Computed values

[HSE06 on r2SCAN+rVV10 geometries] wurtzite-type GaN with ytterbium substituted on 8.33% of the cation sites, σ = 0, Ga₄₄Yb₄N₄₈ SQS (one configuration), homogeneous P reversal, wurtzite → h-BN-like → inverted wurtzite (remark: 4f levels left out): calculated band gap (at the transition state) = 2.6 eV
[r2SCAN meta-GGA] crystalline germanium (Fd-3m) with 8.1×10²⁰ cm⁻³ of nitrogen impurities occupying 1.85% of the lattice sites, periodic charge-neutral doping, pristine r2SCAN lattice constants, SOC not included, using the L-valley conduction band edge (remark: not checked against measurements; its carriers are neither clearly free nor bound): shift of the valence band edge on doping (aligned at the host's cores) = -0.069 eV, spectral weight kept by the valence band edge = 92 %, share of the valence band edge on N = 1.8 %
[DFT-LDA] Al/F co-substituted polar orthorhombic Hf₀.₅Zr₀.₅O₂, Al at 3.12% of the cation sublattice and F at 1.56% of the anion sublattice, no applied stress, one SQS realization with cell contents Zr₁₆Hf₁₅AlO₆₃F (remark: not checked against measurements): Hill bulk modulus = 224 GPa, Hill shear modulus = 111 GPa
[ωB97M-V/SMD//B3LYP-D4] the aqueous cleavage of the Si-C bond of Si(OH)3-CH=CH2 (a cluster model of a low-k film, as made or after a plasma) by acid hydrolysis with H3O⁺, 3 further explicit waters, etchant at 1 mol/L, direct path with no adduct (remark: this method missed its lab check; probably too high, as the hydronium must stay beside the bond): Gibbs energy of the reactant complex relative to the separated reactants (25 °C) = 28.4 kJ/mol, Gibbs energy of the first transition state relative to the separated reactants (H transfer, 25 °C) = 139.2 kJ/mol, Gibbs energy of the intermediate relative to the separated reactants (with the bond whole, 25 °C) = 90.5 kJ/mol, Gibbs energy of the second transition state relative to the separated reactants (Si-O forms and Si-C breaks, 25 °C) = 95.8 kJ/mol, Gibbs energy of the product complex relative to the separated reactants (25 °C) = -55.5 kJ/mol
[PBEsol ΔSCF on HSE06 geometries] amorphous SiO₂ on an amorphous InGaZnO₄ substrate, O atom (bonded to 1 H at 0.97 Å, 2 Zn at 2.05 to 2.15 Å and 1 In at 2.30 Å; bonded to the added H; 5.2 Å into the amorphous InGaZnO4 from the interface) at interstitial H (charge +1; 6.0 Å into the amorphous InGaZnO4 from the interface) in a stack (remark: atoms' shifts narrowly missed their lab check; one small model of the interface): core-level O 1s binding-energy shift (relative to the mean line inside the amorphous InGaZnO4 without the defect) = 1.33 eV, initial-state part of the O 1s shift (relative to the mean line inside the amorphous InGaZnO4 without the defect) = 0.74 eV, final-state (screening) part of the O 1s shift (relative to the mean line inside the amorphous InGaZnO4 without the defect) = 0.59 eV
[r2SCAN+rVV10] hydroxylated α-cristobalite SiO₂(101) with 4.9 single silanols per nm², etch step (*O)SiF3 + H2O(g) → *OH + SiF3(OH)(g) (H2O breaking the last Si-O back bond; once the site has reacted with 2 HF), lateral cell area of 1.63 nm²: length of the new O-H bond in the product = 0.97 Å
[r2SCAN ΔSCF on r2SCAN+rVV10 geometries] bare CoSi2(111), ending in a Si-Co-Si trilayer, surface Co atom (bonded to H and 7 Si, and to C of the adsorbate; 0.4 Å below the adsorbate-free surface's top heavy atom) beside intact adsorbed MgCp2, coverage 0.91 per nm² (remark: its lab check passed, but had no case like this; partly dissociated, with a bond stretched by over 18%; its calibration, in a metal, may not carry over): core-level Co 2p3/2 binding energy (from the Fermi level, calibrated to one measured line) = 778.44 eV
[harmonic transition-state theory on RPBE//rev-vdW-DF2] CH₃(a) → CH₂(a) + H(a) on the Si-terminated (101̄2) face of TaSi₂ (remark: the surface itself rearranges): log10 of the backward rate constant in s⁻¹ (300 °C, per site at unit coverages) = 9.2
[DD-r2SCAN] 4H-SiC (P6₃mc), Ta interstitial (Taᵢ), net spin moment: 0 μB for charge +1, 1 μB for charge 0: transition level above valence band (+1/0) = 2.50 eV, transition level below conduction band (+1/0) = 1.00 eV
[r2SCAN+rVV10] a free-standing (0001) film of 8 cation layers cut from α (corundum, R-3c) Al2O3, indexed on a 4.8 × 4.8 × 13.0 Å cell, with 1 H2O taken up on each face per 20 Å² cell (remark: not checked against measurements): change from the bulk in the spacing between cation layers 1 and 2 (counted from the surface, mean of both faces) = -7.7 %, change from the bulk in the spacing between cation layers 2 and 3 (counted from the surface, mean of both faces) = 2.4 %, change from the bulk in the spacing between cation layers 3 and 4 (counted from the surface, mean of both faces) = -0.2 %, change from the bulk in the spacing between cation layers 4 and 5 (counted from the surface, mean of both faces) = -0.1 %
[transition-state theory on rev-vdW-DF2//r2SCAN+rVV10] bare Mo(110), reaction Ru(EtCp)2 → C14H17Ru* + H* (by C-H scission; Ru(EtCp)2 = bis(ethylcyclopentadienyl)ruthenium) at a full inhibitor layer of acetic acid (bound by AcOH → C2H3O* + O* + ½ H2; 3.9 per nm²), less one molecule per cell,, 1.54 nm² cell, gas at 10 Pa (remark: not checked against measurements; assumes that the H is carried off; with estimated vibrations): log10 of the net rate per site in s⁻¹, ignoring competing reactions (150 °C) = 1.4, log10 of the net rate per site in s⁻¹, ignoring competing reactions (250 °C) = 0.8, log10 of the net rate per site in s⁻¹, ignoring competing reactions (350 °C) = 0.5
[r2SCAN with semicore states] a-InGaZnO₄ at a low density of 5.53 g/cm³, Zn atom (bonded to 4 O at 1.94 to 2.02 Å), defect-free, melt-quenched sample 4 (remark: such values missed their lab check; a learned potential made the glass): quadrupole coupling C_Q of ⁶⁷Zn = 19.8 MHz